DFT-HSE06 predicts that neutral V_Cu (site 1 of 2) in NbCu2 (space group P63/mmc) (supercell size: 36 atoms) has a near-Fermi-level density of states (DOS, window half-width ≈ 0.4 eV) of 0.839 states/eV per atom. DFT-r2SCAN gives BaPt2Sb2 (space group C2/m) a near-Fermi-level density of states (DOS, window half-width ≈ 0.4 eV) of 0.486 states/eV per atom. DFT (LDA) predicts that WTiO4 (space group I-4m2) (remark: doubtful: a reported test of magnetic order or of stability may not show what is said of it) has a near-Fermi-level density of states (DOS, window half-width ≈ 0.4 eV) of 0.334 states/eV per atom. r²SCAN+SOC gives Zr3Ti3NbN7 (space group R3m) a near-Fermi-level density of states (DOS, window half-width ≈ 0.4 eV) of 0.392 states/eV per atom. DFT-r2SCAN predicts that B_N (site 7 of 7) in HfZr2Ti4N7 (space group R3m) (dopant: B, 14.3%) has a near-Fermi-level density of states (DOS, window half-width ≈ 0.4 eV) of 0.358 states/eV per atom. DFT-PBEsol gives Zr substituting for U in UNi2In (space group Fm-3m) (1 in 8) a near-Fermi-level density of states (DOS, window half-width ≈ 0.4 eV) of 1.519 states/eV per atom. DFT-HSE06 gives MnFeNi6 (space group P4/mmm) a near-Fermi-level density of states (DOS, window half-width ≈ 0.4 eV) of 0.203 states/eV per atom, a DOS spin polarization near EF of 5.58 % and a largest local magnetic moment (spin contribution) of 3.945 Bohr magnetons. DFT-r2SCAN gives Br_Te in Zr6VTe2 (space group P-62m) (dopant: Br, 25%) a near-Fermi-level density of states (DOS, window half-width ≈ 0.4 eV) of 0.874 states/eV per atom. DFT-r2SCAN gives Au_Zn (site 3 of 5) in Ba2AgZn7 (space group P-4m2) (sublattice concentration 1/28) a near-Fermi-level density of states (DOS, window half-width ≈ 0.4 eV) of 0.572 states/eV per atom. MS-PBEl predicts that a neutral Mo vacancy in MoMnGaC (space group P63mc) (32-atom cell) has a near-Fermi-level density of states (DOS, window half-width ≈ 0.4 eV) of 0.407 states/eV per atom, a DOS spin polarization near EF of -36.63 %, a net magnetic moment of the simulation cell (spin only) of 17.46 Bohr magnetons and a largest local magnetic moment (spin contribution) of 2.616 Bohr magnetons. DFT-PBEsol gives neutral Si_i in Ge2Si5C5 (space group P3m1) (supercell size: 48 atoms) a near-Fermi-level density of states (DOS, window half-width ≈ 0.4 eV) of 0.110 states/eV per atom. BEEF-vdW predicts that Sb_Bi in Zr6CuBi2 (space group P31m) (sublattice concentration 1/6) has a near-Fermi-level density of states (DOS, window half-width ≈ 0.4 eV) of 0.873 states/eV per atom. r²SCAN+rVV10 gives Li_Pd in PdAl2 (space group Fm-3m) (sublattice concentration 1/8) a near-Fermi-level density of states (DOS, window half-width ≈ 0.4 eV) of 0.372 states/eV per atom. DFT-r2SCAN predicts that a neutral He interstitial in Ba2Pt4Ga3Sn (space group P-4m2) (30-atom cell) has a near-Fermi-level density of states (DOS, window half-width ≈ 0.4 eV) of 0.442 states/eV per atom. OFR2 predicts that Ta4CrMo5C4N6 (space group P3m1) (far configuration) has a near-Fermi-level density of states (DOS, window half-width ≈ 0.4 eV) of 0.264 states/eV per atom. DFT-HSE06 predicts that Pb_In (10-fold site) in RhIn5 (space group I4/mcm) (sublattice concentration 1/20) (remark: doubtful) has a near-Fermi-level density of states (DOS, window half-width ≈ 0.4 eV) of 0.345 states/eV per atom. HISS gives neutral Mg_Rh in MgRhCo2C (space group P4/mmm) (supercell size: 30 atoms) (remark: doubtful: the run may have ended in a false, metastable or unconverged electronic or spin state) a near-Fermi-level density of states (DOS, window half-width ≈ 0.4 eV) of 0.178 states/eV per atom, a DOS spin polarization near EF of 10.62 %, a net magnetic moment of the simulation cell (spin only) of 18.05 Bohr magnetons and a largest local magnetic moment (spin contribution) of 1.756 Bohr magnetons. DFT-HSE06 predicts that Mg_Zn in BaSrPd2Zn2 (space group P-3m1) (sublattice concentration 1/8) has a near-Fermi-level density of states (DOS, window half-width ≈ 0.4 eV) of 0.343 states/eV per atom. DFT-r2SCAN predicts that Ni substituting for Al in YPd2Al (space group P63/mmc) (1 in 8) has a near-Fermi-level density of states (DOS, window half-width ≈ 0.4 eV) of 0.520 states/eV per atom. DFT-r2SCAN predicts that Co_Pt in Fe5Pt2PdNi2 (space group P4/mmm) (dopant: Co, 25%) has a near-Fermi-level density of states (DOS, window half-width ≈ 0.4 eV) of 0.708 states/eV per atom, a DOS spin polarization near EF of -61.32 %, a net magnetic moment of the simulation cell (spin only) of 36.89 Bohr magnetons and a largest local magnetic moment (spin contribution) of 3.179 Bohr magnetons. BEEF-vdW gives neutral O_i in V5RuGa2 (space group P-4m2) (supercell size: 32 atoms) a near-Fermi-level density of states (DOS, window half-width ≈ 0.4 eV) of 0.901 states/eV per atom. TM predicts that Ag substituting for Pt in PtNiAl2 (space group I-4m2) (1 in 9) has a near-Fermi-level density of states (DOS, window half-width ≈ 0.4 eV) of 0.250 states/eV per atom. WC predicts that Pt substituting for Ir in A15 V3Ir (space group Pm-3n) (12.5% Pt) has a near-Fermi-level density of states (DOS, window half-width ≈ 0.4 eV) of 0.883 states/eV per atom. DFT-PBEsol predicts that Zn_Al (3-fold site) in Ga2AlN2As (space group P3m1) (sublattice concentration 1/6) has a near-Fermi-level density of states (DOS, window half-width ≈ 0.4 eV) of 0.110 states/eV per atom.